## CsNaPbF6 (P312), neutral F interstitial, 27-atom cell
r2SCAN+rVV10 results
remark: doubtful
theoretical largest gap near E_F: 3.569 eV

## Cr8Ru (I4/mmm)
PBEsol results
lowest zone-center optical phonon frequency (negative if imaginary): 158.6 1/cm

## Ta3W3Mo2 (Amm2), neutral Mo-on-Ta antisite (next to 2 Mo, 2 Ta and 4 W), 32-atom cell, from the pure elements
r2SCAN results
ΔE_f: -0.06 eV

## Au3Al2 (Pnma), In-on-Au substitution (In_Au) (next to 6 Al and 4 Au), on 1 of 24 sublattice sites
r2SCAN results
a-axis length: 12.33 Å
cell length b: 3.609 Å
length of lattice vector c: 8.049 Å
avg. dopant–NN distance (10 neighbors): 2.901 Å
ΔV_atom/V_atom: 1.262 %

## HfTi2VN4 (P4mm), neutral V-on-Hf antisite, 32-atom cell, from the pure elements
HSE06 results
remark: doubtful: it includes the strain energy of another functional's geometry
ΔE_f: -2.40 eV

## Ta2MoRh9 (P4/mmm), neutral antisite Mo on the Ta sublattice (Mo_Ta), 48-atom cell, chemical potentials of the pure elements
r2SCAN results
ΔE_f: 1.82 eV

## MnCo5Ni4 (Pmmm)
SevenNet-0 (machine-learned potential) results
E_form: 0.03 eV atom⁻¹

## Mo3S2SeTe3 (Cm), vanadium-on-Mo substitution (next to 1 S, 2 Se and 3 Te), on 1 of 15 sublattice sites
rVV10 results
substitution energy: -0.10 eV

## (10-10)-oriented TiRuP surface (P-62m), 10.7 Å thick layer
r2SCAN+SOC results
remark: doubtful: it includes the strain energy of another functional's geometry
surface energy: 2.50 J m⁻²

## (0 1 0)-oriented HfGeO4 surface (Cmmm), 9.9 Å thick layer
r2SCAN results
valence band maximum below the vacuum level: 7.28 eV

## CdHg4Se2Te3 (I-4m2), (100) surface, 9.0 Å film
AM05 results
electron affinity (EA): 4.12 eV

## Mg2Co3CuO8 (R3m)
vdW-DF-C09 results
largest atomic spin magnetic moment: 0.397 μB

## InGaAl3Sb5 (Imm2), neutral antisite In on the Al sublattice (In_Al) (site 3 of 3), 50-atom cell, chemical potentials of the pure elements
LDA results
remark: doubtful: it includes the strain energy of another functional's geometry
ΔE_f: 0.09 eV

## Na2SrSnCl6 (R3), neutral antisite Sr on the Na sublattice (Sr_Na) (site 1 of 2), supercell of 30 atoms
HSE06 results
average nearest-neighbor outward relaxation at the defect site: 0.022 Å
displacement d_max of the most displaced host atom: 1.240 Å

## (1 1 0)-oriented Pd5Ag surface (P4/mmm), 11.7 Å thick layer
PBEsol results
surface energy: 1.78 J m⁻²

## PdSeO3 (C2/m), two-dimensional crystal, number of layers: 3
optB88-vdW results
theoretical minimum direct energy gap: 0.419 eV